DFT results

Formula  Symmetry  System  Functional  Net spin on all the O atoms [electrons]  Net spin on all the W atoms [electrons]  Net spin on all the Zr atoms [electrons]
monoclinic ZrO$_2$  P2$_1$/c, monoclinic  W atom occupying a Zr lattice site, Q = 0, S = 1, ~C1  PBEsol on HSE06 geometries  0.48  1.34  0.17